First-principles data

When Sr2AuP [R3m] is calculated with DFT-PBEsol (remark: doubtful: it relaxed to a cell whose proportions differ from the given one's by over 8%), the bulk modulus is 34 GPa.
When Sr3Al2O6 (tristrontium aluminate) [I4/mmm] is calculated with TASK, the average electron effective mass is 1.18 mₑ.
We ran DFT (r2SCAN) on a Ga atom occupying a Sn lattice site (site 2 of 2) in SnSi2Ge3 [Pmm2] (1 of 8 replaced) and found that its a is 4.036 Å, its cell length b is 4.033 Å, its lattice parameter c is 17.29 Å, its mean distance between the dopant and its 4 nearest neighbours is 2.429 Å and its ΔV_atom/V_atom is -1.010 %.
When the (010) facet of VMoO5 (vanadyl molybdate) [Cm] (slab thickness = 7.4 Å) is calculated with DFT-PBEsol, the electron affinity (EA) is 5.1 eV.
We ran N12 on the (100) facet of Nb6NiCu [I4/mmm] (slab thickness = 11.6 Å) and found that its work function φ is 4.1 eV.
When the (101) surface of WPt5Zn4 [P4/mmm] (8.3 Å film) is calculated with HSE03, the theoretical VBM–CBM gap is 0.0 eV.
When the (11-20) facet of V4AlC2P [P-6m2] (slab thickness = 5.9 Å) is calculated with hybrid DFT (HSE06), the work function φ is 4.1 eV.
When a nanosheet of HfZrTiS6 is calculated with LDA+SOC, the E_vac − E_VBM is 6.4 eV.
We ran hybrid DFT (HSE06) on a neutral Si vacancy (site 2 of 2) in Ba2ZnSi3 [Fmmm] (24-atom supercell) and found that its average DOS within approximately ±0.4 eV of the Fermi level is 0.371 states/eV per atom.
When NbW2Pt2Si6 [Cm] is calculated with DFT-PBEsol, the volume is 14 A^3/atom.
When Pb substituting for Ba in Ba2ZnReO6 [Fm-3m] (1 in 8) is calculated with r²SCAN-L (remark: doubtful: it includes the strain energy of another functional's geometry), the substitutional energy is 4.4 eV.
When a neutral Al vacancy in Ti3Al (trititanium aluminide) [I4/mmm] (Ti-rich environment, 36 atoms per supercell) is calculated with hybrid DFT (HSE06) (remark: doubtful: it includes the strain energy of another functional's geometry), the defect formation energy is 2.7 eV.
When IrRhZnSi [F-43m] is calculated with optB86b-vdW (remark: doubtful: it includes the strain energy of another functional's geometry), the formation enthalpy is -0.5 eV per atom.
We ran DFT (r2SCAN) on B substituting for C in K2MgC2O6 [R-3m] (1 in 8) and found that its theoretical widest band gap in the vicinity of the Fermi level is 4.757 eV and its theoretical energy gap between occupied and unoccupied states is 0.158 eV.
When Ag5Al2 [R-3m] is calculated with DFT-PBEsol, the theoretical VBM–CBM gap is 0.0 eV.
We ran HLE16 on the (010) facet of Ba2SiO4 (barium orthosilicate) [P2_1/m] (slab thickness = 8.5 Å) and found that its theoretical lowest direct bandgap is 4.518 eV.
We ran DFT (r2SCAN) on Mo7Ag [C2/m] and found that its a is 5.476 Å, its cell length b is 8.907 Å and its lattice parameter c is 5.485 Å.
We ran DFT (r2SCAN) on the (110) facet of Mn2CoZn [P4mm] (slab thickness = 4.0 Å) and found that its average DOS within approximately ±0.2 eV of the Fermi level is 0.776 states/eV per atom, its near-EF spin polarization is -60.44 % and its max. atomic spin moment ms is 3.706 μB.
We ran DFT-PBEsol on PtB (platinum monoboride) [P-3m1] and found that its average DOS within approximately ±0.2 eV of the Fermi level is 0.090 states/eV per atom.
We ran rVV10 on Zr2TaSnSe8 [Pm] and found that its volume is 26 A^3/atom.
We ran DFT-PBEsol on ordered Ba0.5Sr0.5TiO3 [R3m] and found that its elastic stiffness constant C11 is 285.7 GPa, its elastic stiffness constant C12 is 92.00 GPa, its elastic stiffness constant C13 is 58.47 GPa, its elastic stiffness constant C33 is 261.9 GPa, its elastic stiffness constant C44 is 46.68 GPa and its energy of mixing ΔE_mix (reference states: BaTiO3 and SrTiO3, both in space group R3m) is 6.962 meV/atom.
We ran AM05 on a neutral Mg vacancy (site 5 of 5) in Mg15Si [P-6m2] (Si-rich environment, 48 atoms per supercell) (remark: doubtful: it includes the strain energy of another functional's geometry) and found that its defect formation energy is 0.9 eV.
We ran SevenNet-0 (machine-learned potential) on ordered Sn0.5Ge0.5Se0.125S0.125Te0.75 [P-1] and found that its formation enthalpy is -0.2 eV per atom.
When Ta substituting for Ca in Ca3AlO [Pm-3m] (1 in 24) is calculated with vdW-DF-cx+U (remark: doubtful), the average DOS within approximately ±0.4 eV of the Fermi level is 0.463 states/eV per atom.